| Formula | Case | Functional | Remark | Result |
|---|---|---|---|---|
| extra O atom at an interstitial site near the amorphous Al₂O₃/amorphous InGaZn₄O₇ interface | 4.3 Å into the amorphous InGaZn4O7 from interface 1, bonded to 1 Ga + 1 In + 2 Zn at charge 0, bonded to 2 Al + 1 In + 1 Zn at charge -2 | TASK | one site in one model; includes a wider rearrangement of the stack; the defect moves or rebonds away from this site; not converged with the cell's size; its depth differs with its charge; the same calculation in HSE06 missed its lab check | effective correlation energy U (charge -1) -1.22 eV |
| near-interface O_i at the Al₀.₂₅Ga₀.₇₅N(0001)/Al₂O₃ interface | 0.9 Å into the amorphous Al2O3 from interface 1, the Ga face, (0001), of Al0.25Ga0.75N against Al2O3, bonded to 3 Al at charge +1, bonded to 3 Al at charge -2 | r2SCAN meta-GGA | one site in one model; the defect moves or rebonds away from this site; its depth differs with its charge; the same calculation in HSE06 missed its lab check | effective correlation energy U (charge 0) 1.24 eV |